Computed values

Pt2MnGa (space group I4/mmm), (112) surface by DFT-r2SCAN → surface energy γ 1.3 J m-2